Calculated properties

## complex of one oxygen vacancy and 2 hydrogen atoms near the a-HfO<sub>2</sub>/a-InGaZn<sub>4</sub>O<sub>7</sub> interface, d<sub>int</sub> = 5.4 Å (in a-HfO<sub>2</sub>, from interface #1)
r²SCAN results
remark: one site in one model; the defect moves or rebonds away from this site; a lower structure may be missing; the passivant doesn't stay bonded at the defect; not checked against measurements
binding energy, positive = bound, referenced to 2 separate H interstitial atoms 4.7 Å into the amorphous HfO<sub>2</sub>, at E<sub>F</sub> = E<sub>V</sub>(a-InGaZn<sub>4</sub>O<sub>7</sub>): -1.84 eV
E<sub>bind</sub> (>0 if bound) with respect to 2 separate H_i at 4.7 Å inside a-HfO<sub>2</sub>, E<sub>F</sub> at the a-InGaZn<sub>4</sub>O<sub>7</sub> mid-gap: -1.84 eV
binding energy (positive if bound) relative to 2 separate atoms of interstitial H 4.7 Å into the amorphous HfO<sub>2</sub>, Fermi level at the CBM of amorphous InGaZn<sub>4</sub>O<sub>7</sub>: -1.84 eV